Simulation summary

Crystal, System, Theory, Remark, Result
"Ge(001)-(2×1), bare except at the reaction site", "reaction GeH3* → GeH2* + H* (decomposition of an adsorbed fragment; the group's H moves to a surface Ge atom that is three or more bonds from its site) at the two atoms of one dimer (Ge-GeH3 and Ge-H), surface cell area 2.56 nm²", r²SCAN+rVV10, -, zero-point vibrational contribution to the energy of reaction -0.03 eV
Cl-terminated Si(100)-(2×1) (one Cl per dimer atom), "etch step (*Si)2(*SiCl)SnCl + Cl2(g) → (*Si)2SnCl2 + *SiCl2 (Cl2 breaking the Sn-Si dimer bond; Sn in place of the reacting Si atom), 1.18 nm² supercell", r²SCAN+rVV10, other bonds change too; the product isn't quite the equation's, zero-point vibrational energy (ZPVE) contribution to the reaction energy from isolated reactants to product 0.03 eV